## monoclinic Ca2Pd3Sn2 (C2/m)
r2SCAN results
density of states at the Fermi energy including spin-orbit interaction: 0.37 per eV per atom

## Cs6H3IBr2 (C2/m)
r2SCAN+rVV10 shifted to the HSE06 gap results
photon energy hν at the 1 per micron onset of direct absorption: 4.19 eV
calculated absorption onset relative to the band gap: 0.17 eV
photon energy hν at the 10 per micron onset of direct absorption: 4.56 eV
direct absorption coefficient at 589 nm: 0.00 per μm
ideal solar cell efficiency for a 0.5 μm thick absorber with direct absorption only: 0.0 %

## orthorhombic CH4AgClN2S (Pbca)
r2SCAN+rVV10 results
1s-projected electron count per H site in the occupied bands: 0.5
occupied H 1s band centre relative to the VBM: -8.79 eV
3p-projected electron count per S site in the occupied bands: 4.4
occupied S 3p band centre relative to the VBM: -3.15 eV
3p-projected electron count per Cl site in the occupied bands: 5.7
occupied Cl 3p band centre relative to the VBM: -2.26 eV

## DyAsS (Pnma)
r2SCAN results
remark: metallic, and in good metals electrons carry most of the heat
bulk-to-shear modulus ratio: 1.46
longitudinal sound velocity v_L: 4.90 km/s
v_t: 2.93 km/s
mean sound speed: 3.24 km/s
θ_Debye: 352 K
κ_L,min: 0.80 W/mK

## TiPd4Cu (C2/m)
r2SCAN results
σ_abs/V for a small spherical nanoparticle in water at λ = 400–700 nm: 9.2 μm²/μm³
σ_abs/V for a small spherical nanoparticle in water at λ = 700–1350 nm: 3.7 μm²/μm³

## orthorhombic AsFeSe (Pmn21)
r2SCAN results
avg. Bader vol. (Fe): 10.7 Å3
avg. Bader vol. (As): 18.2 Å3
avg. Bader vol. (Se): 19.9 Å3

## triclinic C14H15Cl2NS (P-1)
r2SCAN+rVV10 results
linear pressure coefficient of E_g: 14.5 meV/GPa
calculated derivative of the band gap with respect to ln V: -0.17 eV
calculated volume deformation potential of the minimum direct band gap: -0.34 eV
inverse volume compressibility: 11.4 GPa

## orthorhombic As4Ba3Pt (Immm)
r2SCAN+rVV10 results
bulk modulus B: 52 GPa